Compound & Space group & System & Functional & First-shell Pu bond distance (max.) [Å] & Lattice strain perpendicular to the (100) planes [%] \\
\hline
orthorhombic PuGe & Pnma & +1% biaxial strain in the (100) plane & DFT (PBEsol) & 3.413 & -1.006 \\